At the HSE06 on r2SCAN geometries level, ZnO (P63mc) with Al on 6.25% of the Zn sites (2.6×10²¹ cm⁻³) (periodic array of neutral dopants, at the undoped r2SCAN lattice, no spin-orbit coupling) (remark: this method missed its lab check) shows an optical band gap widening of the undoped host with the same number of electrons in the rigid-band model of 1.999 eV, an electron effective mass from the plasma frequency (undoped host, rigid bands, same n) of 0.550 m0 and an unscreened intraband plasma energy ħω_p of the dopant-free host with the Fermi level rigidly shifted to the same electron density of 2.57 eV. At the TASK on r2SCAN geometries level, InAs (F-43m) with C on 3.12% of the As sites (5.6×10²⁰ cm⁻³) (periodic array of neutral dopants, at the undoped r2SCAN+rVV10 lattice, no spin-orbit coupling) (remark: the same calculation in HSE06 missed its lab check) shows a Moss–Burstein shift from rigid-band doping of the pure host to the same hole concentration of 0.365 eV, an optical hole mass with E$_{F}$ shifted rigidly in the undoped host bands to give the same hole count of 0.460 m0 and a bare plasma energy for the same number of holes in the rigid bands of the undoped host of 1.29 eV. At the LAK on r2SCAN geometries level, Cd-doped GaAs (F-43m, 6.25% of Ga sites substituted, 1.4×10²¹ cm⁻³) (non-SOC calculation, ordered array of neutral impurities, host at its undoped r2SCAN lattice constants) (remark: the same calculation in HSE06 missed its lab check) shows a Moss–Burstein shift from rigid-band doping of the pure host to the same hole concentration of 0.627 eV, an optical hole mass with E$_{F}$ shifted rigidly in the undoped host bands to give the same hole count of 0.453 m0 and a bare plasma energy for the same number of holes in the rigid bands of the undoped host of 2.05 eV. According to LAK on r2SCAN geometries, Se-doped InP (F-43m, 6.25% of P sites substituted, 1.2×10²¹ cm⁻³) (periodically repeated neutral impurity, at the pure host's r2SCAN+rVV10 lattice constants, SOC not included) (remark: the same calculation in HSE06 missed its lab check) has an optical band gap widening of the undoped host with the same number of electrons in the rigid-band model of 1.008 eV, an electron effective mass from the plasma frequency (undoped host, rigid bands, same n) of 0.326 m0 and an unscreened intraband plasma energy ħω_p of the dopant-free host with the Fermi level rigidly shifted to the same electron density of 2.28 eV. At the TASK on r2SCAN geometries level, silicon-doped P6₃mc ZnO with 2.08% substitution on the zinc sublattice (8.8×10²⁰ dopant atoms/cm³) (non-SOC calculation, ordered array of neutral impurities, host at its undoped r2SCAN lattice constants) (remark: the same calculation in HSE06 missed its lab check) shows an optical band gap widening of the undoped host with the same number of electrons in the rigid-band model of 1.584 eV, an electron effective mass from the plasma frequency (undoped host, rigid bands, same n) of 0.506 m0 and an unscreened intraband plasma energy ħω_p of the dopant-free host with the Fermi level rigidly shifted to the same electron density of 2.19 eV. At the r2SCAN meta-GGA level, β-Ga2O3 (C2/m) with Ge on 2.5% of the Ga sites (9.5×10²⁰ cm⁻³) (periodic array of neutral dopants, site beside 4 O, at the undoped r2SCAN lattice, site symmetry m, no spin-orbit coupling) (remark: the same calculation in HSE06 missed its lab check; another form is close in energy, and other methods may prefer it) shows an optical band gap widening of the undoped host with the same number of electrons in the rigid-band model of 1.048 eV, an electron effective mass from the plasma frequency (undoped host, rigid bands, same n) of 0.426 m0 and an unscreened intraband plasma energy ħω_p of the dopant-free host with the Fermi level rigidly shifted to the same electron density of 1.76 eV. At the r2SCAN meta-GGA level, F-doped SnO$_{2}$ (P42/mnm, 1.56% of O sites substituted, 8.6×10²⁰ cm⁻³) (non-SOC calculation, ordered array of neutral impurities, host at its undoped r2SCAN lattice constants) (remark: the same calculation in HSE06 missed its lab check) shows an optical band gap widening of the undoped host with the same number of electrons in the rigid-band model of 1.279 eV, an electron effective mass from the plasma frequency (undoped host, rigid bands, same n) of 0.377 m0 and an unscreened intraband plasma energy ħω_p of the dopant-free host with the Fermi level rigidly shifted to the same electron density of 1.78 eV. At the HSE06 on r2SCAN geometries level, Sn-doped InAs (F-43m, 6.25% of In sites substituted, 1.1×10²¹ cm⁻³) (periodically repeated neutral impurity, at the pure host's r2SCAN+rVV10 lattice constants, SOC not included) (remark: this method missed its lab check) shows an optical band gap widening of the undoped host with the same number of electrons in the rigid-band model of 1.615 eV, an electron effective mass from the plasma frequency (undoped host, rigid bands, same n) of 0.248 m0 and an unscreened intraband plasma energy ħω_p of the dopant-free host with the Fermi level rigidly shifted to the same electron density of 2.48 eV. According to HSE06 on r2SCAN geometries, ZnO (P63mc) with Ga on 2.08% of the Zn sites (8.8×10²⁰ cm⁻³) (periodic array of neutral dopants, at the undoped r2SCAN lattice, no spin-orbit coupling) (remark: this method missed its lab check) has an optical band gap widening of the undoped host with the same number of electrons in the rigid-band model of 1.134 eV, an electron effective mass from the plasma frequency (undoped host, rigid bands, same n) of 0.419 m0 and an unscreened intraband plasma energy ħω_p of the dopant-free host with the Fermi level rigidly shifted to the same electron density of 1.70 eV. At the HSE06 on r2SCAN geometries level, InAs (F-43m) with C on 6.25% of the As sites (1.1×10²¹ cm⁻³) (periodic array of neutral dopants, at the undoped r2SCAN+rVV10 lattice, no spin-orbit coupling) (remark: this method missed its lab check) shows an increase in the optical absorption threshold energy of 0.397 eV, an optical effective mass of holes m*$_{opt}$ of 0.495 m0 and an intraband plasma frequency of 1.76 eV. According to HSE06 on r2SCAN geometries, germanium-doped P6₃mc ZnO with 2.08% substitution on the zinc sublattice (8.8×10²⁰ dopant atoms/cm³) (non-SOC calculation, ordered array of neutral impurities, host at its undoped r2SCAN lattice constants) (remark: this method missed its lab check) has an optical band gap widening of the undoped host with the same number of electrons in the rigid-band model of 1.632 eV, an electron effective mass from the plasma frequency (undoped host, rigid bands, same n) of 0.494 m0 and an unscreened intraband plasma energy ħω_p of the dopant-free host with the Fermi level rigidly shifted to the same electron density of 2.22 eV. At the LAK on r2SCAN geometries level, InGaZnO4 (R3m) with Ge on 11.1% of the In sites (1.4×10²¹ cm⁻³) (crystal with Ga and Zn in separate layers, periodic array of neutral dopants, at the undoped r2SCAN lattice, no spin-orbit coupling) (remark: the same calculation in HSE06 missed its lab check) shows an optical band gap widening of the undoped host with the same number of electrons in the rigid-band model of 1.323 eV, an electron effective mass from the plasma frequency (undoped host, rigid bands, same n) of 0.466 m0 and an unscreened intraband plasma energy ħω_p of the dopant-free host with the Fermi level rigidly shifted to the same electron density of 2.01 eV. According to r2SCAN meta-GGA, Zn-doped InAs (F-43m, 6.25% of In sites substituted, 1.1×10²¹ cm⁻³) (periodically repeated neutral impurity, at the pure host's r2SCAN+rVV10 lattice constants, SOC not included) (remark: the same calculation in HSE06 missed its lab check) has an increase in the optical absorption threshold energy of 0.556 eV, an optical effective mass of holes m*$_{opt}$ of 0.502 m0 and an intraband plasma frequency of 1.75 eV. At the HSE06 on r2SCAN geometries level, the F-43m InAs host with cadmium incorporated at 3.7% of the indium lattice positions (6.6×10²⁰ cm⁻³) (periodically repeated neutral impurity, at the pure host's r2SCAN+rVV10 lattice constants, SOC not included) (remark: this method missed its lab check) shows a Moss–Burstein shift from rigid-band doping of the pure host to the same hole concentration of 0.414 eV, an optical hole mass with E$_{F}$ shifted rigidly in the undoped host bands to give the same hole count of 0.457 m0 and a bare plasma energy for the same number of holes in the rigid bands of the undoped host of 1.41 eV. According to r2SCAN meta-GGA, ZnO (P63mc) with Mo on 2.08% of the Zn sites (8.8×10²⁰ cm⁻³) (periodic array of neutral dopants, at the undoped r2SCAN lattice, no spin-orbit coupling) (remark: the same calculation in HSE06 missed its lab check) has an optical band gap widening of the undoped host with the same number of electrons in the rigid-band model of 1.648 eV, an electron effective mass from the plasma frequency (undoped host, rigid bands, same n) of 0.523 m0 and an unscreened intraband plasma energy ħω_p of the dopant-free host with the Fermi level rigidly shifted to the same electron density of 2.16 eV. At the TASK on r2SCAN geometries level, Sb-doped Ge (Fd-3m, 8.1×10²⁰ cm⁻³, 1.85 at.% substitutional Sb) (periodic dopants in charge state q = 0, undoped lattice parameters from r2SCAN, w/o SOC, CB edge taken as E$_{c}$(L)) (remark: the same calculation in HSE06 missed its lab check) shows an optical band gap widening of the undoped host with the same number of electrons in the rigid-band model of 0.584 eV, an electron effective mass from the plasma frequency (undoped host, rigid bands, same n) of 0.171 m0 and an unscreened intraband plasma energy ħω_p of the dopant-free host with the Fermi level rigidly shifted to the same electron density of 2.56 eV.